Simulation summary

At the r²SCAN level, Sc8Ge3SiTe4 [No. 166] shows an ε2^inter(3 eV) of 12 and an ε2^inter(5 eV) of 7.5.
According to r²SCAN, LaAu3In4 [No. 123] has an ε2^inter(0.5 eV) of 76, an ε2^inter(0.75 eV) of 35, an ε2^inter(1 eV) of 24, an ε2^inter(1.25 eV) of 19, an ε2^inter(1.5 eV) of 19 and an ε2^inter(2 eV) of 22.
At the r²SCAN level, HfVCAs [No. 186] shows an ε2^inter(0.5 eV) of 57, an ε2^inter(0.75 eV) of 45, an ε2^inter(1 eV) of 40, an ε2^inter(1.25 eV) of 35, an ε2^inter(1.5 eV) of 28 and an ε2^inter(2 eV) of 17.
At the r²SCAN level, Zr2PtAuAl2 [No. 187] shows an ε2^inter(3 eV) of 12 and an ε2^inter(5 eV) of 9.9.
According to r²SCAN, Y2CoIr3Si4 [P-4m2] has an ε2^inter(0.5 eV) of 55, an ε2^inter(0.75 eV) of 44, an ε2^inter(1 eV) of 42, an ε2^inter(1.25 eV) of 27, an ε2^inter(1.5 eV) of 26 and an ε2^inter(2 eV) of 17.
At the r²SCAN level, La3Mg3IrPd2 [No. 189] shows an ε2^inter(0.5 eV) of 79, an ε2^inter(0.75 eV) of 51, an ε2^inter(1 eV) of 45, an ε2^inter(1.25 eV) of 27, an ε2^inter(1.5 eV) of 20 and an ε2^inter(2 eV) of 12.
At the r²SCAN level, Mg4Pt2Cu [No. 166] shows an ε2^inter(0.5 eV) of 39, an ε2^inter(0.75 eV) of 57, an ε2^inter(1 eV) of 43, an ε2^inter(1.25 eV) of 34, an ε2^inter(1.5 eV) of 32 and an ε2^inter(2 eV) of 13.
At the r²SCAN level, InGa [No. 59] shows an ε2^inter(3 eV) of 5.4 and an ε2^inter(5 eV) of 0.98.
At the r²SCAN level, TaAgAl2 [No. 123] shows an ε2^inter(3 eV) of 17 and an ε2^inter(5 eV) of 10.
According to r²SCAN, Mo3IrB3 [No. 63] has an ε2^inter(0.5 eV) of 91, an ε2^inter(0.75 eV) of 72, an ε2^inter(1 eV) of 59, an ε2^inter(1.25 eV) of 47, an ε2^inter(1.5 eV) of 41 and an ε2^inter(2 eV) of 29.
At the r²SCAN level, MgTiRh [No. 129] shows an ε2^inter(0.5 eV) of 46, an ε2^inter(0.75 eV) of 44, an ε2^inter(1 eV) of 37, an ε2^inter(1.25 eV) of 31, an ε2^inter(1.5 eV) of 33 and an ε2^inter(2 eV) of 31.
At the r²SCAN level, TaNi9Al2 [P4/mmm] shows an ε2^inter(3 eV) of 16 and an ε2^inter(5 eV) of 7.8.
At the r²SCAN+rVV10 level, PbSn2Se3 [No. 164] shows an ε2^inter(3 eV) of 24 and an ε2^inter(5 eV) of 4.2.
At the r²SCAN level, Cu2AsS4 [No. 121] shows an ε2^inter(0.5 eV) of 14, an ε2^inter(0.75 eV) of 4.9, an ε2^inter(1 eV) of 3.7, an ε2^inter(1.25 eV) of 1.7, an ε2^inter(1.5 eV) of 1.1 and an ε2^inter(2 eV) of 5.6.
At the r²SCAN level, VW2Mo [P4/mmm] shows an ε2^inter(3 eV) of 22 and an ε2^inter(5 eV) of 20.
At the r²SCAN level, Li2CdSb [Fm-3m] shows an ε2^inter(3 eV) of 15 and an ε2^inter(5 eV) of 4.9.